Computed values

rutile (TiO2), Mo dopant on a Ti site (MoTi), charge +1, spin 1/2, about Cs symmetry by HSE06 (remark: its structure isn't quite that of the measured centre) → net spin on all the Mo atoms 0.79 electrons, net spin on all the O atoms 0.13 electrons, net spin on all the Ti atoms 0.08 electrons
m-ZrO2, Mo dopant on a Zr site (MoZr), charge +1, spin 1/2, about C1 symmetry by r²SCAN on HSE06 geometries → net spin on all the Mo atoms 0.81 electrons, net spin on all the O atoms 0.16 electrons, net spin on all the Zr atoms 0.04 electrons